Simulation summary

We ran HSE06 on Nb2LaCaO3N3 in #6 and found that its formation energy from the elements is -2.15 eV atom⁻¹.
When Mn3Mo2Ge3 in #193 is calculated with r²SCAN, the formation energy from the elements is -0.14 eV atom⁻¹.
When Ta3Al2CoSr6O18 in #71 is calculated with r2SCAN+rVV10, the formation energy from the elements is -3.26 eV atom⁻¹.
When Sn2AlGe2 in #82 is calculated with r2SCAN+rVV10, the formation energy from the elements is 0.12 eV atom⁻¹.
We ran r2SCAN+rVV10 on Al2MgSc in #139 and found that its formation energy from the elements is -0.24 eV atom⁻¹.
We ran r2SCAN+rVV10 on W2K3O7 in #139 and found that its formation energy from the elements is -2.37 eV atom⁻¹.
When ordered Ba0.25Sr0.75BeSi in #164 is calculated with r²SCAN, the formation energy from the elements is -0.30 eV atom⁻¹.
When Mg3Te2Se in #44 is calculated with r2SCAN+rVV10, the formation energy from the elements is -1.16 eV atom⁻¹.
When BeCaI4 in #62 is calculated with r2SCAN+rVV10, the formation energy from the elements is -1.19 eV atom⁻¹.
We ran HSE06 on Cu2NaSiS2F3 in #3 and found that its formation energy from the elements is -1.79 eV atom⁻¹.
We ran r²SCAN on ZnPb3O4 in #218 and found that its formation energy from the elements is -1.02 eV atom⁻¹.
When β-FeB4O7 is calculated with r2SCAN+U, the formation energy from the elements is -2.46 eV atom⁻¹.
We ran LAK on LiLa3Se4 in I4/mmm and found that its formation energy from the elements is -2.00 eV atom⁻¹.
When Hf5ON4 in #87 is calculated with r²SCAN, the formation energy from the elements is -1.96 eV atom⁻¹.
We ran r²SCAN on NbPaO5 in #57 and found that its formation energy from the elements is -3.38 eV atom⁻¹.
We ran r2SCAN+U on MoTaO4 in #65 and found that its formation energy from the elements is -2.69 eV atom⁻¹.
We ran r2SCAN+rVV10 on TlNbSe3 in P21/c and found that its formation energy from the elements is -0.76 eV atom⁻¹.
We ran optB86b-vdW on W2SiS6 in P-3m1 and found that its formation energy from the elements is -0.79 eV atom⁻¹.
We ran r2SCAN+rVV10 on InK2RbSb2 in #72 (NSP calculation) and found that its formation energy from the elements is -0.55 eV atom⁻¹.
When BaYTa2N5 in P4/mmm is calculated with HSEsol, the formation energy from the elements is -1.44 eV atom⁻¹.
When Ti3PbO7 in #8 is calculated with HSE06, the formation energy from the elements is -2.77 eV atom⁻¹.
When Al2Sb3 in #156 (NSP calculation) is calculated with r2SCAN+rVV10, the formation energy from the elements is -0.14 eV atom⁻¹.
We ran r2SCAN+rVV10 on Ba2PN3 in #64 and found that its formation energy from the elements is -1.15 eV atom⁻¹.
When Ge5SeS4 in R3m is calculated with r²SCAN, the formation energy from the elements is -0.17 eV atom⁻¹.
When ordered WTe0.5Se0.5S in #8 is calculated with r2SCAN+rVV10, the formation energy from the elements is -0.62 eV atom⁻¹.
When Nb9Bi2O7 in #107 is calculated with r²SCAN, the formation energy from the elements is -1.66 eV atom⁻¹.
When Pd3Ga in Pm-3m is calculated with r²SCAN, the formation energy from the elements is -0.45 eV atom⁻¹.
We ran r2SCAN+rVV10 on Ca3Sc2S5 in R-3m and found that its formation energy from the elements is -2.33 eV atom⁻¹.
We ran PBEsol on SnIn3Cu2 in #42 and found that its formation energy from the elements is -0.02 eV atom⁻¹.
When Hf3MgB8 in #47 is calculated with r²SCAN, the formation energy from the elements is -0.82 eV atom⁻¹.
We ran HSE06 on Be2Cu3B3S8 in #81 and found that its formation energy from the elements is -0.62 eV atom⁻¹.
When Mg2Mo3O8 in P63mc is calculated with HSE06, the formation energy from the elements is -2.26 eV atom⁻¹.